{"formula": "Hf3S5Te", "sg": "R3, rhombohedral", "case": "2D sheet, 1-layer-thick film", "xc": "PBE+D3(BJ)", "energy of cleavage [J m⁻²]": 0.37}
{"formula": "GeSSe", "sg": "P3m1, trigonal", "case": "2D sheet, 1-layer-thick film", "xc": "PET-OMat-S+D3(BJ) (machine-learned potential)", "energy of cleavage [J m⁻²]": 0.33}
{"formula": "CdCl2", "sg": "R-3m, rhombohedral", "case": "2D sheet, N = 2 layers", "xc": "PBE+D3(BJ)", "energy of cleavage [J m⁻²]": 0.20}
{"formula": "InS", "sg": "P6_3/mmc, hexagonal", "case": "2D sheet, N = 4 layers", "xc": "PBE+D3(BJ)", "energy of cleavage [J m⁻²]": 0.30}
{"formula": "TaNbS4", "sg": "Cm, monoclinic", "case": "2D sheet, 1-layer-thick film", "xc": "PBE+D3(BJ)", "energy of cleavage [J m⁻²]": 0.55}
{"formula": "3R-NbS2", "case": "2D sheet, N = 3 layers", "xc": "PBE+D3(BJ)", "energy of cleavage [J m⁻²]": 0.58}
{"formula": "InGaS2", "sg": "R3m, rhombohedral", "case": "2D sheet, 1-layer-thick film", "xc": "PBE+D3(BJ)", "energy of cleavage [J m⁻²]": 0.31}
{"formula": "β-GaSe", "sg": "P6_3/mmc, hexagonal", "case": "2D sheet, N = 2 layers", "xc": "MACE-MPA-0+D3(BJ) (machine-learned potential)", "energy of cleavage [J m⁻²]": 0.34}
{"formula": "TaWS4", "sg": "Cm, monoclinic", "case": "2D sheet, N = 2 layers", "xc": "PBE+D3(BJ)", "energy of cleavage [J m⁻²]": 0.60}
{"formula": "GeSiP2", "sg": "Cm, monoclinic", "case": "2D sheet, N = 2 layers", "xc": "PET-OMat-S+D3(BJ) (machine-learned potential)", "energy of cleavage [J m⁻²]": 0.35}
{"formula": "HfPtS4", "sg": "P2/m, monoclinic", "case": "2D sheet, N = 2 layers", "xc": "PBE+D3(BJ)", "remark": "doubtful: the cells may differ in a second way, such as a distortion that only some of them made, so their differences needn't come from the stated change", "energy of cleavage [J m⁻²]": 0.34}
{"formula": "Ge5SiAsP5", "sg": "Cm, monoclinic", "case": "2D sheet, N = 2 layers", "xc": "PBE+D3(BJ)", "energy of cleavage [J m⁻²]": 0.51}
{"formula": "Hg2PBr", "sg": "R3m, rhombohedral", "case": "2D sheet, N = 3 layers", "xc": "LDA", "energy of cleavage [J m⁻²]": 0.25}
{"formula": "InGaSe2", "sg": "P6_3mc, hexagonal", "case": "2D sheet, N = 3 layers", "xc": "LDA", "energy of cleavage [J m⁻²]": 0.16}
{"formula": "Mg2ZnCl6", "sg": "C2/m, monoclinic", "case": "2D sheet, 1-layer-thick film", "xc": "MACE-MPA-0+D3(BJ) (machine-learned potential)", "energy of cleavage [J m⁻²]": 0.23}
{"formula": "InSb3Se2Te4", "sg": "Pm, monoclinic", "case": "2D sheet, 1-layer-thick film", "xc": "PET-OMat-S+D3(BJ) (machine-learned potential)", "energy of cleavage [J m⁻²]": 0.43}
{"formula": "rhombohedral CrCl3", "sg": "R-3", "case": "sheet, 2 layers", "xc": "r²SCAN+rVV10", "energy of cleavage [J m⁻²]": 0.22}
{"formula": "tetradymite-type Sb2SeTe2", "sg": "R-3m", "case": "sheet, 1 layer", "xc": "rVV10", "energy of cleavage [J m⁻²]": 0.43}
{"formula": "LuNbS6", "sg": "Pm, monoclinic", "case": "2D sheet, N = 2 layers", "xc": "SevenNet-l3i5+D3(BJ) (machine-learned potential)", "energy of cleavage [J m⁻²]": 0.43}
{"formula": "SnPtS2Se2", "sg": "Pm", "case": "sheet, 2 layers", "xc": "PBE+D3(BJ)", "energy of cleavage [J m⁻²]": 0.48}
{"formula": "CdCl2-type CoCl2", "case": "2D sheet, 1-layer-thick film", "xc": "r²SCAN+rVV10", "energy of cleavage [J m⁻²]": 0.22}
{"formula": "HfZrS4", "sg": "C2/m, monoclinic", "case": "2D sheet, 1-layer-thick film", "xc": "PET-OMAD-S+D3(BJ) (machine-learned potential)", "energy of cleavage [J m⁻²]": 0.67}
{"formula": "W4S3O5", "sg": "Cm, monoclinic", "case": "2D sheet, 1-layer-thick film", "xc": "MACE-MPA-0+D3(BJ) (machine-learned potential)", "energy of cleavage [J m⁻²]": 0.12}
{"formula": "bismuthinite (Bi2S3)", "case": "2D sheet, N = 2 layers", "xc": "PBE+D3(BJ)", "energy of cleavage [J m⁻²]": 0.73}